Computed values

## ZrNiPt$_{7}$ in Fmm2, #42
N12 results
density of states within about 0.4 eV of the Fermi energy: 0.953 states/eV per atom
spin polarisation near the Fermi level: -7.67 %
largest on-site spin moment: 0.269 Bohr magnetons

## HfPtAl in P31m
HSE06 results
density of states within about 0.4 eV of the Fermi energy: 0.309 states/eV per atom

## Ti$_{8}$C$_{3}$P$_{2}$N$_{3}$ in P-3m1, #164, S replacing P (S$_{\mathrm{P}}$), doped with 16.7% sulfur
HSE06 results
density of states within about 0.4 eV of the Fermi energy: 0.230 states/eV per atom

## La$_{2}$IrIn$_{8}$ in P4/mmm, #123
PBEsol results
density of states within about 0.4 eV of the Fermi energy: 0.407 states/eV per atom

## CaCo$_{5}$Zn$_{7}$ in C2, #5
HSE06 results
density of states within about 0.4 eV of the Fermi energy: 0.278 states/eV per atom
spin polarisation near the Fermi level: 0.43 %
largest on-site spin moment: 2.059 Bohr magnetons

## CoAl$_{2}$ in P4/mmm, #123, Zn replacing Al (Zn$_{\mathrm{Al}}$), 1 of 16 replaced
r²SCAN+SOC results
density of states within about 0.4 eV of the Fermi energy: 0.380 states/eV per atom

## TiRuSi in Pnma, #62, Al replacing Si (Al$_{\mathrm{Si}}$), 1 of 8 replaced
r²SCAN+rVV10 results
density of states within about 0.4 eV of the Fermi energy: 0.459 states/eV per atom

## YRh$_{5}$SnP$_{2}$ in P4/mmm, #123, neutral Rh-on-Sn antisite defect (Rh$_{\mathrm{Sn}}$), 36 atoms/cell
r2SCAN results
density of states within about 0.4 eV of the Fermi energy: 0.603 states/eV per atom

## Mn$_{2}$Fe$_{3}$Ga$_{3}$ in Pmmm, #47
PBEsol results
density of states within about 0.4 eV of the Fermi energy: 0.716 states/eV per atom
spin polarisation near the Fermi level: -33.46 %
largest on-site spin moment: 2.504 Bohr magnetons

## La$_{2}$AuAl$_{6}$Ge$_{4}$ in R-3m, #166
BEEF-vdW results
density of states within about 0.4 eV of the Fermi energy: 0.321 states/eV per atom

## SrLaPt$_{2}$P$_{2}$ in P6$_{3}$/mmc, #194
HSE06 results
density of states within about 0.4 eV of the Fermi energy: 0.231 states/eV per atom

## SrLaIr in P3m1, neutral Ir vacancy, 27-atom cell
GAM results
density of states within about 0.4 eV of the Fermi energy: 0.721 states/eV per atom